DFT results

When SnSeO4 in Pnma (on the lattice of SnSO4) is calculated with HSE06@PBE, the calculated electronic band gap is 4.0 eV.
We ran DFT (PBE) on SrCoSO in #63 (fixed BaCoSO cell) and found that its total magnetic moment per atom is 0.8 μ_B/atom.
When RuNbO4 in #65 (+2.25% shear deformation between [100] and [010]) is calculated with DFT-LDA, the average DOS within approximately ±0.2 eV of the Fermi level is 0.670 states/eV per atom, the DOS spin polarization near EF is -35.62 % and the maximum site-projected spin moment is 0.519 Bohr magnetons.
We ran GLLB-SC on chalcopyrite CuAlS2 in #122 (uniaxially strained by +2% along [001], zero transverse strain) and found that its calculated lowest direct bandgap is 3.518 eV. When unstrained CuAlS2 (chalcopyrite, I-42d) is measured, the band gap is 3.5 eV (298 K).